DFT results

Compound & System & Method & Remark & Result \\
\hline
silicon (001) (clean, 2x1 reconstruction) & band of the scissor of SiH2 bonded to C and Ge (one mode per cell) at the reacting site after the step SiH3CH3(g) → SiH2CH3* + H* (at neighbouring atoms of two dimers in one row (bare Ge and bare Ge)), 2.4 nm² per periodic cell & rev-vdW-DF2 & the product may have lower forms & harmonic wavenumber 904 cm-1 \\
10-cation-layer rutile (P42/mnm) TiO$_{2}$(001) slab in vacuum & 2 by 2 cell, each surface having taken up 2 H$_{2}$O for every 84 Å² & r2SCAN+rVV10 & not checked against measurements & spacing between cation layers 1 and 2 (counted from the surface, mean of both faces) 1.220 Å; spacing between cation layers 2 and 3 (counted from the surface, mean of both faces) 1.695 Å; spacing between cation layers 3 and 4 (counted from the surface, mean of both faces) 1.331 Å; spacing between cation layers 4 and 5 (counted from the surface, mean of both faces) 1.614 Å; spacing between cation layers 5 and 6 (counted from the surface, mean of both faces) 1.355 Å \\
one Sr atom on an ideal, vacancy-free InSe ML membrane (freestanding) & at the first-order saddle point of the penetration path & r2SCAN+rVV10 & - & distance from the sheet's mid-plane 0.18 Å; Bader charge of Sr 1.39 e; Hirshfeld moment of Sr 0.00 μB; net spin moment 0 μB; shortest Sr-In distance 3.07 Å; shortest Sr-Se distance 3.12 Å \\
Sb_2 on single-layer WSe$_{2}$ & lowest-energy non-flat-lying structure & r2SCAN+rVV10 & - & shortest Sb-Sb distance within the cluster 2.48 Å; shortest distance to a surface Se atom 3.77 Å; net Bader charge on the cluster 0.03 e; net Hirshfeld spin moment on the cluster 0.0 μB; adhesion energy against the free cluster frozen in this shape (positive if bound) 0.28 eV \\
the transition state of the gas-phase ligand exchange AlF3 + Si2H6 → AlHF2 + SiH3SiH2F & singlet path & ωB97X-D3(BJ) & - & magnitude of the imaginary frequency 270 cm-1; Al-Si distance (additional bond between the two reactants) 2.74 Å; Al-Si Mayer bond order (additional bond between the two reactants) 0.18; total Hirshfeld charge on the first reactant's atoms -0.11 e \\
tetragonal-phase (P4mm) KNbO$_{3}$(001) with SrO-terminated SrIrO$_{3}$(001) top and bottom contacts shorted together & 17 cation planes thick, ending in NbO2, cubic perovskite SrIrO3 strained to fit the film, abrupt single-domain model, planes counted from the interface that the polarization points away from & r2SCAN+rVV10 & not checked against measurements & mean cation Bader charge in cation plane 7 2.86 e; mean cation Bader charge in cation plane 8 0.83 e; mean cation Bader charge in cation plane 9 2.86 e; mean cation Bader charge in cation plane 10 0.83 e; mean cation Bader charge in cation plane 11 2.86 e; mean cation Bader charge in cation plane 12 0.83 e \\
O substituting for one Al atom at a depth of 2.1 Å in Al/Ru-terminated RuAl(110) & oxygen relaxes away from the ideal site & rev-vdW-DF2 & - & height of O above the clean surface's top atoms -3.11 Å; displacement of O from the lattice site 1.40 Å; distance from O to the nearest Al 1.83 Å; distance from O to the nearest Ru 2.10 Å; Bader charge of O -1.17 e; largest displacement of a host atom 0.35 Å \\
an isolated pair of neutral Al and Ba atoms & lowest electronic state found, head-on collision, by centre-of-mass energy & scalar-relativistic CCSD(T) & not checked against measurements & distance of closest approach (at 1000 eV) 0.555 Å \\
gaseous IrCp(CO)(PF3) & name: carbonyl(cyclopentadienyl)(trifluorophosphine)iridium & ωB97M-V without VV10//ωB97X-D3(BJ) & not checked against measurements & mean static electronic polarizability 18.5 Å³ \\
gas-phase reaction Si(CH3)3(OCH3) + Si(OOH)(OSiH3)3 → Si(CH3)3(OOSi(OSiH3)3) + CH3OH & second reactant: a molecular model of a hydroperoxide; surface modeled: silica & ωB97M-V//ωB97X-D3(BJ) & not checked against measurements & reaction enthalpy at 298 K -11.4 kJ/mol; Gibbs energy of reaction at 100 °C and 1 bar 0.7 kJ/mol; Gibbs energy of reaction at 200 °C and 1 bar 4.3 kJ/mol; Gibbs energy of reaction at 300 °C and 1 bar 7.9 kJ/mol; Gibbs energy of reaction at 400 °C and 1 bar 11.5 kJ/mol \\
free-standing ZrO$_{2}$ slab (parent phase: non-polar orthorhombic Pbcn, orientation: (100), cation layers: 6) & Miller indices referred to a 5.0 × 5.6 × 5.2 Å cell, 1 H$_{2}$O adsorbed per 29 Å² surface cell on each side & r2SCAN+rVV10 & not checked against measurements; the Pbcn crystal isn't quite a minimum & spacing between cation layers 1 and 2 (counted from the surface, mean of both faces) 2.335 Å; spacing between cation layers 2 and 3 (counted from the surface, mean of both faces) 2.601 Å; spacing between cation layers 3 and 4 (counted from the surface, mean of both faces) 2.376 Å \\
gas-phase reaction SbI3 + HF → SbFI2 + HI & - & PBE0-D3(BJ) & not checked against measurements; the barrier from the reactants' complex may be much higher & activation enthalpy at 298 K (one step, from separated reactants) 65.7 kJ/mol; activation entropy at 298 K and 1 bar (one step, from separated reactants) -130 J/(mol K) \\
layered hexagonal (held flat) Al0.75Sc0.25N with Ti on 18.8% of the cation sites and compensating vacancies on 6.25% of the cation sites & stress-free, one quasi-random Al24Sc12Ti9N48 cell & HSE06 on r2SCAN+rVV10 geometries & not checked against measurements & highest filled level relative to the wurtzite phase's (aligned at the anions) 0.27 eV; lowest empty level relative to the wurtzite phase's (aligned at the anions) -0.33 eV \\
elimination of neutral N$_{2}$ from gaseous AuCl(N$_{2}$)⁻ (a loosely bound anionic complex) to form AuCl⁻ & - & ωB97M-V//ωB97X-D3(BJ) & not checked against measurements & dissociation energy at 0 K 0.07 eV \\
β-Si$_{3}$N$_{4}$(0001) with 6.0 NH$_{2}$/nm² and 6.0 NH/nm² & band of the scissor of NH2 bonded to Si (mixed with the antisymmetric deformation of CH3 bonded to N; one mode per cell) at the reacting site after the step N-H* + SiMe2(NMe2)2 → N-SiMe(NMe2)2* + CH4, 1.5 nm² per periodic cell & r2SCAN+rVV10 & not checked against measurements; the product may have lower forms & infrared intensity (per cell, field normal to the surface) 7.2 km/mol \\
amorphous SiO$_{2}$ with 4.1 OH groups/nm² & N atom (in a molecule with no bond to the surface; bonded to 2 H and C; accepting an H bond from O) of intact adsorbed (3-aminopropyl)triethoxysilane, coverage 0.69 × 10¹⁴ cm⁻² & PBEsol ΔSCF on r2SCAN+rVV10 geometries & not checked against measurements; one small patch, and a learned potential made the glass; the surface is metastable, as it has a lower form & core-level N 1s binding-energy shift (relative to N bonded to 2 H and C in gaseous APTES) 0.45 eV \\